DFT results

An O atom (bonded to 1 Ga and 2 Zn; to 1 In, 1 Ga and 2 Zn without the defect; 3.21 Å from the defect) at an O vacancy holding one H (charge -1; as H on metal; the missing O was bonded to 3 In and 1 Zn; nearest metals Zn at 1.5 Å, Zn at 1.7 Å, Zn at 1.8 Å, Zn at 2.4 Å and Zn at 3.2 Å) in InGaZnO<sub>4</sub> (amorphous) was studied in r²SCAN (remark: not checked against measurements; a learned potential made the glass; metals trap two of the electrons, and in HSE06 such forms are almost never as stable as charge +1; includes a lasting rearrangement of the glass; without the cell's charged background, about 0.2 eV higher per unit of positive charge; with the core hole its sign may differ), where its initial-state O 1s binding energy relative to the average for oxygen in the defect-free film equals 0.06 eV and its initial-state contribution to the O 1s binding energy shift, referenced to the same atom with no defect present equals -0.40 eV.
Within RPBE//rev-vdW-DF2, the elementary step CH<sub>3</sub>CCH* → CH<sub>2</sub>CCH* + H* at the N/Ti-terminated (100) surface of TiN (remark: the reactant is unbound in this method, so this means little) is found to have an activation energy (E<sub>a</sub>) relative to the adsorbed reactant state of 1.10 eV.
Within r²SCAN, the F<sub>O</sub>-N<sub>O</sub> complex in monoclinic Ga<sub>2</sub>O<sub>3</sub> (lowest-energy structure taken separately for each charge) (remark: not checked against measurements) is found to have a charge-state +1 relaxation volume, Fermi level pinned to the valence band edge of 3.3 Å³ and a relaxation volume in charge state +1 with the Fermi level at the conduction band minimum of 10.5 Å³.
An O atom (in C4H8O; bonded to C, and to Si of the surface) of reacted butanal (inserted into a surface Si-Si bond) on OH/H-terminated Si(100)-(2×1) (one of each per dimer, all OH on the same side of the dimer row) (at a coverage of 0.85/nm²) was studied in HSE06 ΔSCF on r²SCAN+rVV10 geometries (remark: not checked against measurements; other products may be lower), where its core-level O 1s binding-energy shift (relative to O bonded to C in gaseous butanal) equals -2.17 eV.
the reaction Ru(C2H5)Cp(CO)2* + O* → Ru(C2H5)Cp(CO)* + CO2* on Ru(10-15) was studied in optB88-vdW//rev-vdW-DF2 (remark: the same calculation in rev-vdW-DF2 missed its lab check; a lower path, on which other bonds change too, may exist; a much lower path may exist), where its E<sub>TS</sub> − E<sub>IS</sub>, with the reactants adsorbed separately as the initial state equals 2.11 eV.
Within transition-state theory on rev-vdW-DF2//r²SCAN+rVV10, bis(cyclopentadienyl)ruthenium adsorbed on a full inhibitor layer of butanethiol (bound by BuSH → C4H9S* + ½ H2; 6.1 per nm²), less one molecule per cell, on clean Cu(111) (at a gas pressure of 10 Pa, in a 1.48 nm² simulation cell) (remark: not checked against measurements; with estimated vibrations) is found to have a base-10 logarithm of the equilibrium fractional coverage of the intact adsorbate at 250 °C, without reactions of -12.0.
Within RPA+rSE@PBEsol//r²SCAN+rVV10, AlCl3 on unterminated 4H-SiC(11-20) (coverage 0.93 per nm², intact) (remark: not checked against measurements; counts from the monomer, though the vapour can be largely dimers) is found to have an electronic adsorption energy ΔE<sub>ads</sub>, exothermic negative of -3.47 eV.
C<sub>i</sub> in 2H-MoSe<sub>2</sub> was studied in r²SCAN+rVV10 (remark: this charge state isn't settled), where its nearest-neighbour distance d<sub>NN</sub> of C (neighbour: Se), charge -2 equals 1.87 Å.
An O atom (bonded to 3 In; 3.13 Å from the defect) at an O vacancy holding one H (charge +1; as H on metal; the missing O was bonded to 4 In; nearest metals In at 1.8 Å, In at 2.6 Å, In at 2.6 Å, In at 3.6 Å and In at 3.6 Å) in In<sub>2</sub>O<sub>3</sub> (amorphous) was studied in r²SCAN (remark: such values missed their lab check; a learned potential made the glass; includes a lasting rearrangement of the glass), where its ¹⁷O QCC (C_Q) equals 4.62 MHz and its quadrupolar asymmetry parameter η<sub>Q</sub> equals 0.55.
Within r²SCAN, an O atom (bonded to 4 In at 2.20 to 2.26 Å) in non-crystalline In–Ga–Zn oxide with [In]:[Ga]:[Zn] = 3:1:1 (quenched sample no. 1, free of defects) (remark: such values missed their lab check; a learned potential made the glass) is found to have a ¹⁷O QCC (C_Q) of 2.45 MHz and a quadrupolar asymmetry parameter η<sub>Q</sub> of 0.46.
Within dielectric-dependent range-separated hybrid r²SCAN, h-BN (monolayer, freestanding) with In_B and an adjacent H adatom is found to have a stable charge state at midgap Fermi level of 0.00 e, a highest thermodynamically stable charge state of 1 e and a most negative stable charge state of -1 e.
Ti-doped monoclinic Hf<sub>0.5</sub>Zr<sub>0.5</sub>O<sub>2</sub> (P21/c) with 6.25% of cation sites substituted (film constrained in plane to the (111) net of the polar phase, biaxially strained by +1%, own lowest-energy orientation, alloy modeled by one Hf<sub>15</sub>Zr<sub>15</sub>Ti<sub>2</sub>O<sub>64</sub> SQS) was studied in GGA-PBEsol (remark: not checked against measurements), where its energy above the polar Pca2_1 film equals 12.2 meV per formula unit.
Within r²SCAN, N on O's site next to Si on Hf's site in HfO2 (space group Pca21) (in its lowest form at each charge) (remark: not checked against measurements) is found to have a minimum principal component of the elastic dipole tensor, charge state +1, Fermi level at the valence band maximum (positive for expansion) of -6.4 eV, an elastic dipole tensor, middle principal component, q = +1, E<sub>F</sub> at VBM, positive if the defect expands the lattice of 1.7 eV and a maximum principal elastic dipole, charge +1, E<sub>F</sub> − E<sub>VBM</sub> = 0 (positive for expansion) of 12.7 eV.
The band of the antisymmetric Mo-Cl stretch of Cl bonded to Mo (mixed with the skeletal bend at Mo bonded to four Cl and two O; skeletal bend at Si bonded to four O; 2 modes per cell) at the reacting site before the step O-H* + O-MoCl4* → (O)2MoCl3* + HCl (earlier: MoCl5 binds at O-H and loses Cl as HCl) on amorphous SiO<sub>2</sub> surface model (OH coverage = 4.1 nm⁻²) (slab model with a cell area of 1.5 nm²) was studied in r²SCAN+rVV10 (remark: such values missed their lab check in r2SCAN+rVV10; one small patch, and a learned potential made the glass; less sure, as it couples to atoms that were held), where its position of the band's lowest-lying mode in the harmonic approximation equals 334 cm^-1 and its max. harmonic freq. in the band equals 345 cm^-1.
An In atom (neighbours O at 2.13, 2.19, 2.21 and 2.33 Å; H at 1.80 Å; nearest metal Zn at 3.07 Å; 1.8 Å from the defect) at interstitial H (charge -1; as H on metal; nearest metals In at 1.8 Å, In at 2.0 Å, Zn at 3.0 Å, Zn at 3.0 Å and Zn at 3.2 Å) in non-crystalline In–Ga–Zn oxide with [In]:[Ga]:[Zn] = 1:1:4 was studied in LAK on r²SCAN geometries (remark: such values missed their lab check, which had only other elements; a learned potential made the glass; usually not the lowest form at this charge; includes a lasting rearrangement of the glass), where its nuclear quadrupole interaction constant C_Q(¹¹⁵In) equals 366 MHz and its quadrupolar asymmetry parameter η<sub>Q</sub> equals 0.76.
interstitial O in a W(001)/orthorhombic Hf<sub>0.5</sub>Zr<sub>0.5</sub>O<sub>2</sub>/W(001) stack (6.6 Å from the electrode's outer plane at interface 1, in the orthorhombic Hf0.5Zr0.5O2, 7.5×10¹³ per cm²) was studied in r²SCAN (remark: one site in one model; the defect moves or rebonds away from this site; the charge is unsure), where its defect charge state with E<sub>F</sub> aligned to the electrode Fermi level equals -2 e.